{"compound": "amorphous indium-gallium oxide (2:1 In:Ga)", "system": "O atom (bonded to 2 In and 2 Ga; 3.99 Å from the defect) at interstitial H (charge -1; as a hydroxyl; nearest metals In at 2.6 Å, In at 2.6 Å, In at 2.6 Å, Ga at 2.8 Å and In at 2.9 Å)", "method": "r2SCAN", "remark": "not checked against measurements; a learned potential made the glass; it may ionize in a larger cell; metals trap two of the electrons, and in HSE06 such forms are almost never as stable as charge +1; without the cell's charged background, about 0.2 eV higher per unit of positive charge; with the core hole its sign may differ", "initial-state oxygen 1s core-electron binding energy minus its mean value in the film without defects [eV]": -0.05, "initial-state O 1s core-level binding energy shift relative to the same atom in the defect-free structure [eV]": -0.19}
{"compound": "Si0.5Ge0.5(100)-(2×1), with one Cl on each dimer atom", "system": "Si atom (in SiH3; bonded to 3 H, and to Ge of the surface) of reacted Si2H6 (split into ClH3Si (with Cl from the slab, with no bond to the surface) and SiH3 (on Ge)), coverage 0.82 per nm²", "method": "r²SCAN+rVV10", "remark": "one random arrangement of the alloy; other products may be lower", "Si–H bond length [Å]": 1.48, "Si(adsorbate)-Ge(surface) bond distance [Å]": 2.39, "vertical distance above the highest heavy atom of the adsorbate-free surface [Å]": 0.4}
{"compound": "initially bare rutile TiO2(110), after replacing 5.2 O per nm² by S", "system": "surface area of 1.15 nm² per cell", "method": "r²SCAN+rVV10", "remark": "from a provisional projection; sensitive to the slab's thickness", "initial mean ICOHP of intact Ti–O backbonds, surface Ti later bonded to 1 added S [eV]": -4.24, "final-state average ICOHP of the unbroken back bonds to O of surface Ti atoms having 1 added S neighbours [eV]": -4.51}
{"compound": "amorphous gallium-zinc oxide (1:2 Ga:Zn)", "system": "Ga atom (bonded to 4 O; 3.53 Å from the defect) at interstitial H (charge -1; as a hydroxyl; nearest metals Ga at 2.3 Å, Zn at 2.4 Å, Ga at 2.6 Å, Ga at 2.7 Å and Zn at 2.8 Å)", "method": "HSE06 on r²SCAN geometries", "remark": "such values missed their lab check; a learned potential made the glass; it may ionize in a larger cell; metals trap two of the electrons, and in HSE06 such forms are almost never as stable as charge +1; the sign means little, as η is near 1", "⁷¹Ga quadrupole coupling C_Q (eQV_zz/h) [MHz]": -17.5}
{"compound": "the gas-phase oxidative addition IrCl(CO)3 + CH4 → IrH(CH3)Cl(CO)3", "method": "PW6B95-D3(BJ)//ωB97X-D3(BJ)", "remark": "the same calculation in ωB97M-V missed its lab check on transition metals' reaction enthalpies", "heat of reaction ΔH at 298 K [kJ/mol]": 62.0}
{"compound": "4H-SiC (space group P6₃mc) in which Se replaces 6.25% of the Si atoms (3.0×10²¹ cm⁻³)", "system": "periodic array of neutral dopants, site beside 4 C (quasi-cubic), at the undoped r2SCAN lattice, site symmetry m", "method": "r2SCAN", "remark": "not checked against measurements; another form is close in energy, and other methods may prefer it", "strain along the c axis if the cell were allowed to relax [%]": 0.917, "linear strain transverse to c on releasing the cell constraint [%]": 0.725, "fractional lattice constant change divided by dopant number density [Å^3]": 2.61, "calculated shift in band-gap energy when only the dopants' lattice strain is included [eV]": -0.008}
{"compound": "amorphous InGaZnO4 bearing 6.9 OH groups per square nanometer", "system": "N atom (in C4H13N2OZr; bonded to 2 C and Zr) of the adsorbed product of the step O-Zr(NMe2)3* + H2O → O-Zr(NMe2)2(OH)* + HNMe2 (earlier: Zr(NMe2)4 binds at O-H and loses NMe2 as HNMe2), adsorbed at an areal density of 0.86/nm²", "method": "HSE06 ΔSCF on r²SCAN+rVV10 geometries", "remark": "its lab check passed, but had no case like this; one small patch, and a learned potential made the glass; the surface is metastable, as it has a lower form; the product may have lower forms", "N 1s core-level binding energy (CLBE, from the surface's pre-adsorption vacuum level, aligned to one measured peak) [eV]": 402.62}
{"compound": "I atom transfer from adsorbed AlI3 to the Al-terminated Ni2Al3(10-11) surface, leaving AlI2*", "method": "RPBE//rev-vdW-DF2", "remark": "this method puts whole depositions too far uphill", "reaction energy with each species adsorbed separately [eV]": -0.24}